First-principles data

We ran r2SCAN+U on Mo2O3 (R-3c) and found that its electron effective mass in the ab plane is 2.4 m_e and its effective mass of electrons along the crystallographic c axis is 1.6 m_e.
When AgBiFe2O8 (P1) is calculated with r2SCAN+U, the effective electron mass at 16° to the [101] direction is 2.7 m_e, the electron eff. mass (21° off the (100) normal) is 13 m_e and the electron effective mass at 5° from the normal to the ac plane is 17 m_e.
When C10H11NO2 (P21) is calculated with r2SCAN+rVV10, the electron effective mass along b is 4.0 m_e, the electron effective mass along [100] is 7.2 m_e and the effective electron mass along c* is 29 m_e.
We ran r2SCAN+rVV10 on CdH2SCl2 (Cmc21) and found that its effective mass of electrons along the crystallographic c axis is 0.40 m_e, its electron effective mass along b is 0.42 m_e and its electron effective mass along [100] is 0.55 m_e.
We ran r2SCAN+rVV10 on ThIBr3 (C2/m) and found that its me* at 9° from c is 1.6 m_e, its electron effective mass along b is 6.6 m_e and its electron eff. mass (9° off the (100) normal) is 7.2 m_e.
We ran r2SCAN+U+rVV10 on Na2SrMnBr8 (P2/m) and found that its effective electron mass at 13° to the [101] direction is 2.0 m_e, its effective electron mass at 5° to the [10−1] direction is 10 m_e and its electron effective mass along b is 35 m_e.
When inverse weberite MnGaF5·2H2O is calculated with r2SCAN+U, the electron effective mass along [100] is 0.51 m_e, the electron effective mass along b is 0.55 m_e and the effective mass of electrons along the crystallographic c axis is 0.57 m_e.
When C20H18I2N2O6Pd (P-1) is calculated with r2SCAN+rVV10, the me* (9° from [100]) is 1.5 m_e, the conduction-band effective mass at 19° to the b direction is 5.8 m_e and the electron effective mass along a direction 5° from the reciprocal axis c* is 37 m_e.
We ran DFT (r2SCAN) on Hf2Rh2SbAs (Pm) and found that its electron effective mass along b is 0.46 m_e, its effective electron mass at 2° to the [10−1] direction is 0.57 m_e and its effective electron mass at 2° to the [101] direction is 1.9 m_e.
We ran DFT (r2SCAN) on K2SnSi6O15 (P-1) and found that its effective electron mass at 5° to the [01−1] direction is 0.52 m_e, its effective electron mass at 13° to the [011] direction is 0.54 m_e and its electron eff. mass (11° off the (100) normal) is 0.58 m_e.
When C14H18Br2N2 (P1) is calculated with r2SCAN+rVV10, the me* (4° from [100]) is 1.3 m_e, the electron effective mass at 8° from the normal to the ac plane is 5.3 m_e and the electron effective mass along a direction 4° from the reciprocal axis c* is 44 m_e.
When RaCoCm2S5 (I4/mcm) is calculated with DFT (r2SCAN), the electron effective mass in the ab plane is 2.1 m_e and the effective mass of electrons along the crystallographic c axis is 0.54 m_e.
We ran r2SCAN+rVV10 on aluminium oxyfluoride (AlOF) (Pmmn) and found that its electron effective mass along [100] is 0.45 m_e, its effective mass of electrons along the crystallographic c axis is 0.49 m_e and its electron effective mass along b is 0.52 m_e.
When U3BiTl2O12 (R-3m) is calculated with DFT (r2SCAN), the electron effective mass in the ab plane is 6.7 m_e and the effective mass of electrons along the crystallographic c axis is 3.9 m_e.
When C9H6F3NOS (P21) is calculated with r2SCAN+rVV10, the electron effective mass along b is 1.9 m_e, the electron eff. mass (4° off the (100) normal) is 14 m_e and the me* at 4° from c is 37 m_e.
When Ta2Mn2Ba6Na2O17 (P-3m1) is calculated with r2SCAN+U, the electron effective mass in the ab plane is 3.6 m_e.
We ran DFT (r2SCAN) on Sc2YN3 (Immm) and found that its electron effective mass along b is 0.22 m_e, its electron effective mass along [100] is 0.26 m_e and its effective mass of electrons along the crystallographic c axis is 0.27 m_e.
We ran DFT (r2SCAN) on magnesium ditantalate (MgTa2O6) (P321) and found that its electron effective mass in the ab plane is 8.1 m_e and its effective mass of electrons along the crystallographic c axis is 0.96 m_e.
We ran r2SCAN+U+rVV10 on AuFe2Br8 (C2/m) and found that its effective electron mass at 9° to the [10−1] direction is 5.5 m_e, its electron effective mass along b is 6.5 m_e and its effective electron mass at 30° to the [101] direction is 9.0 m_e.
When Nd2NCl3 (Pbcn) is calculated with DFT (r2SCAN), the effective mass of electrons along the crystallographic c axis is 0.77 m_e, the electron effective mass along [100] is 0.91 m_e and the electron effective mass along b is 1.5 m_e.
We ran r2SCAN+U+rVV10 on RbRhVCl6 (P312) and found that its electron effective mass in the ab plane is 12 m_e and its effective mass of electrons along the crystallographic c axis is 7.8 m_e.
When CNS2F5 (P-1) is calculated with r2SCAN+rVV10, the effective electron mass at 5° to the [01−1] direction is 4.8 m_e, the effective electron mass at 9° to the [111] direction is 7.0 m_e and the me* (17° from [100]) is 13 m_e.
We ran DFT (r2SCAN) on RhLiCsF6 (P312) and found that its effective mass of electrons along the crystallographic c axis is 27 m_e.
When MgCoF4 (I-42m) is calculated with r2SCAN+U, the electron effective mass in the ab plane is 29 m_e.